In$_{3}$AsS$_{3}$ (Amm2) by r2SCAN meta-GGA => formation energy from the elements -0.60 eV atom⁻¹
orthorhombic FeS$_{2}$ by r2SCAN+rVV10 => formation energy from the elements -0.57 eV atom⁻¹; vs lab value: formation enthalpy = -169.5 kJ/mol (marcasite, 298.15 K)
V$_{3}$Sn (Cmcm), non-spin-polarized by r2SCAN meta-GGA => formation energy from the elements -0.11 eV atom⁻¹; vs lab value: V3Sn (cubic, Pm-3n): formation enthalpy = -66.9 kJ/mol (298 K)
NaZrTe2 (R-3m) by r2SCAN meta-GGA => formation energy from the elements -1.10 eV atom⁻¹